Calculated properties

At the PBE level, CaCu5-type LaNi5 [P6/mmm] (+0.8% biaxial strain in the (0001) plane) shows a total magnetic moment per atom of 0.2 Bohr magnetons per atom.
At the PBEsol level, RuMnO₄ [Pmmm] shows a total magnetic moment per atom of 0.0 Bohr magnetons per atom.
According to LDA, MnFe₂Pt [Pmm2] (+1.5% uniaxial strain along [010]) has a total magnetic moment per atom of 2.3 Bohr magnetons per atom.
At the vdW-DF-cx level, CaFeOS [Cmc2₁] (-0.5% biaxial strain in the (001) plane) shows a total magnetic moment per atom of 0.0 Bohr magnetons per atom.
At the PBEsol level, GaVCGe [P3m1] (at 3 GPa) (remark: doubtful) shows a total magnetic moment per atom of 0.1 Bohr magnetons per atom.
According to PBEsol, Fe₃Co₃Pb₂C₂ [Pmmm] (+0.5% biaxial strain in the (100) plane) has a total magnetic moment per atom of 0.6 Bohr magnetons per atom.
At the LDA level, TiVO₄ [Cmmm] shows a total magnetic moment per atom of 0.2 Bohr magnetons per atom.
According to WC, PdNi [R3̄m] has a total magnetic moment per atom of 0.5 Bohr magnetons per atom.
According to r2SCAN, KTlCoO₂ [C2/c] has a total magnetic moment per atom of 0.0 Bohr magnetons per atom.
According to PBE, Mn₃Co₃Sn₂ [P4mm] (remark: not the ground state) has a total magnetic moment per atom of 1.4 Bohr magnetons per atom.
At the PBEsol level, CoIrAl₂ [P4/mmm] shows a total magnetic moment per atom of 0.0 Bohr magnetons per atom.
At the HSE06 level, Na₂MnN₂ [P3̄m1] shows a total magnetic moment per atom of 0.5 Bohr magnetons per atom.
At the PBE level, CsCl-type CoSi shows a total magnetic moment per atom of 0.3 Bohr magnetons per atom.
According to PBEsol, fcc Fe (remark: not the ground state) has a total magnetic moment per atom of 0.5 Bohr magnetons per atom. When Fe (fcc, Fm-3m) is measured, the saturation moment per atom is 2.5 μB (film, metastable fcc, epitaxial, high-spin, lattice constant 3.65 A).
According to PW91, PdCo [P3̄m1] (remark: not the ground state) has a total magnetic moment per atom of 0.0 Bohr magnetons per atom. Experimentally, PdCo (Fm-3m) has a saturation moment per atom of 1.16 μB (extrapolated to 0 K and infinite field, magnetic induction).
At the LDA level, CsTiOSe [Pmm2] (on the lattice of RbTiOSe) shows a total magnetic moment per atom of 0.2 Bohr magnetons per atom.
According to r2SCAN, WNb₂VO₈ [Pm] has a total magnetic moment per atom of 0.2 Bohr magnetons per atom.
According to PBE, NiW₃ [Fm3̄m] (on the lattice of TaW3) has a total magnetic moment per atom of 0.0 Bohr magnetons per atom.
According to PBE, Sr3Ru2O7 [I4/mmm] (-2% uniaxial strain along [100]) has a total magnetic moment per atom of 0.3 Bohr magnetons per atom.
At the PBE level, LiSr₂CoN₂ [P4₂/mnm] (spins alternating (001) planes) shows a total magnetic moment per atom of 0.0 Bohr magnetons per atom.
According to PBEsol, MnCoAgGe [F4̄3m] has a total magnetic moment per atom of 1.0 Bohr magnetons per atom.
According to PBE, Ti₃V₂Si₃ [P6₃/mcm] has a total magnetic moment per atom of 0.0 Bohr magnetons per atom.
At the LDA (VWN) level, CsTiICl₂ [P4/mmm] (-2.25% uniaxial strain along [100]) shows a total magnetic moment per atom of 0.4 Bohr magnetons per atom.
According to r2SCAN+rVV10, L12 MnNi₃ has a total magnetic moment per atom of 1.4 Bohr magnetons per atom. When it is measured, the saturation moment per atom is 1.02 μB (atomically ordered).
According to PBE+U, Ni₂PbSnO₇ [Ima2] has a total magnetic moment per atom of 0.2 Bohr magnetons per atom.
At the PBE level, Ti₃VO₆ [R3] shows a total magnetic moment per atom of 0.1 Bohr magnetons per atom.
According to PBEsol, MnCoSb₄ [P2/m] (+1% uniaxial strain along [100]) has a total magnetic moment per atom of 0.3 Bohr magnetons per atom.
At the PBE level, MgNiF₄ [Cmmm] shows a total magnetic moment per atom of 0.3 Bohr magnetons per atom.
According to r2SCAN, RbVO2F2 [Pnma] has a total magnetic moment per atom of 0.0 Bohr magnetons per atom.
According to PBEsol, CoFe [P6̄m2] (remark: not the ground state) has a total magnetic moment per atom of 2.0 Bohr magnetons per atom. When CoFe (Pm-3m) is measured, the saturation moment per atom is 2.42 μB (ordered alloy).
According to PBE+U, Ba₂ScMn₃O₈ [P4/mmm] has a total magnetic moment per atom of 0.9 Bohr magnetons per atom.
At the PBEsol level, NaCl-type GdN (at 8 GPa) shows a total magnetic moment per atom of 3.5 Bohr magnetons per atom. When GdN (Fm-3m) at ambient pressure is measured, the saturation moment per atom is 3.3 μB (0 K).